Computed values

At the PBEsol (partly with r2SCAN force constants) + T-matrix and Boltzmann transport level, Rh replacing Ge in zinc-blende Ge₀.₅Si₀.₅ (ordered structure, neutral charge state with 1 unpaired electron, defect concentration 1×10²⁰ cm⁻³) (remark: the same calculation in r2SCAN missed its lab check; leaves out scattering by the defect's spin or reorientation; rough, as its electronic state depends on the k-points; the real, disordered material conducts heat much less well) shows a mean phonon scattering rate at 0.5 THz due solely to defect-induced IFC changes of 0.23 ns⁻¹, a mean phonon scattering rate at 1 THz due solely to defect-induced IFC changes of 7.1 ns⁻¹, a mean phonon scattering rate at 1.5 THz due solely to defect-induced IFC changes of 230 ns⁻¹, a mean phonon scattering rate at 2 THz due solely to defect-induced IFC changes of 74 ns⁻¹, a mean phonon scattering rate at 3 THz due solely to defect-induced IFC changes of 71 ns⁻¹ and a mean phonon scattering rate at 4 THz due solely to defect-induced IFC changes of 67 ns⁻¹.
At the r2SCAN + T-matrix and Boltzmann transport level, Co replacing In in zinc-blende AsIn (F4̄3m) (defect conc. 1E20/cm3, q = -1, 3 unpaired e⁻, excl. free-carrier scattering) (remark: this method missed its lab check on dopants that give free carriers; the defect's scattering is probably a little low; leaves out scattering by the defect's spin or reorientation; the host's gap nearly or wholly closes in this functional) shows a mean phonon scattering rate at 0.5 THz due solely to defect-induced IFC changes of 0.029 ns⁻¹, a mean phonon scattering rate at 1 THz due solely to defect-induced IFC changes of 0.81 ns⁻¹, a mean phonon scattering rate at 1.5 THz due solely to defect-induced IFC changes of 14 ns⁻¹ and a mean phonon scattering rate at 2 THz due solely to defect-induced IFC changes of 39 ns⁻¹.